Task: estimate the result of a mean-field microkinetic model on optB88-vdW//rev-vdW-DF2 (worse than guessing on published processes) for thermal ALD of Ir on Ir(100) from Ir(hfac)(CO)2, then O2, then H2 (doses: 10 Pa for 2 s then 100 Pa for 10 s then 100 Pa for 10 s, with 5 s purges, hfac: hexafluoroacetylacetonate) (remark: this model missed its lab check; the model has no sink for the precursor's carbon, so any that stays limits growth).
Answer: lowest temperature of the ALD window (scanned from 50 to 400 °C) 100 °C